{"compound": "orthorhombic SnGe3O8", "space_group": "Pmmm", "system": "(001) in-plane biaxial strain of +3%", "method": "GGA-PBE", "lattice constant a [Å]": 3.085, "lattice constant b [Å]": 6.653, "lattice constant c [Å]": 6.463, "density [g/cm³]": 5.817, "mean distance to the nearest neighbour [Å]": 1.972, "shortest distance from Ge to its first shell of neighbours [Å]": 1.938}
{"compound": "Hf3ZrSe8", "space_group": "C2/m", "system": "P-3m1 order", "method": "r2SCAN+D3(BJ)", "volume [Å³/atom]": 25.2}